DFT results

According to PBE, CoPdF4 (Cmmm) (+1.5% biaxial strain in the (001) plane, other dimensions held) has a computed bandgap of 0.00 eV.

At the PBEsol level, Ti2WNiSi4 (Pm) (-2% biaxial strain in the (100) plane) shows a D(E) averaged from about 0.2 eV below to about 0.2 eV above EF of 0.456 states/eV per atom, an E_strain of 6.106 meV per atom and an average in-plane normal stress (+ tensile, − compressive) of -3.859 GPa.